formula; system; functional; remark; result
amorphous-phase As2Se3; reaction As-Se + NH3 → As-NH2 + H-Se of one molecule with one As-Se bond, at the saddle point for breaking one 2.46 Å bond between the attacked As (bonded to 3 Se) and the leaving Se (bonded to 2 As, bond angle 91°), selected for its low transition state; r2SCAN+rVV10; a learned potential made the glass; "atoms-in-molecules (AIM) charge on the As undergoing attack 0.83 e; Bader charge of the leaving selenium -0.35 e; Bader charge q of the N from the incoming molecule -1.26 e; atoms-in-molecules (AIM) net charge of the transferred hydrogen 0.18 e"
gas-phase reaction Hf(N(CH3)2)3Cp + Si(NH2)4 → Hf(N(CH3)2)3(NH2) + Si(NH2)3(cyclo[CHCHCHCHCH]); "second reactant: a molecular model of an amino group; surface modeled: silicon nitride"; ωB97X-D3(BJ); another of the model's groups binds in the highest saddle, which may lie too low; "entropy of activation at 298 K and 1 bar (singlet pathway, from separated reactants) -226.1 J/(mol K); ZPE(TS) − ΣZPE(isolated reactants) for the singlet path 12.1 kJ/mol"
F-terminated Ge(111) with one F per top-layer Ge atom; etch step (*Ge)3GeF + NH3(g) → (*Ge)3Ge(NH2) + HF(g) (NH3 replacing F), cell area 1.25 nm²; ωB97M-V//r2SCAN+rVV10; "r2SCAN+rVV10 missed its lab check on barriers; the saddle may be that of another motion"; "Ea (relative to an intermediate) 0.57 eV; energy of the TS referenced to the separated reactants -0.21 eV; reverse barrier height referenced to an intermediate 0.19 eV; overall barrier including desorption (largest rise from any state to a later one) 0.95 eV"
heavily doped InAs (F-43m) with 3.12% substitution of In by Y ([Y] = 5.6×10²⁰ cm⁻³); neutral dopant repeated periodically, cell clamped at the dopant-free r2SCAN+rVV10 lattice, SO coupling ignored; r²SCAN; not checked against measurements; "dopant-induced VB edge shift (host-core reference) -0.065 eV; fraction of spectral weight preserved at the valence band edge 97 %; yttrium character of the valence band edge 2.4 %; CBM energy of the doped crystal relative to the pristine CBM, after alignment at the host cores 0.088 eV; Bloch spectral weight of the CB edge 93 %; proportion of the CBM wavefunction residing on Y 0.5 %"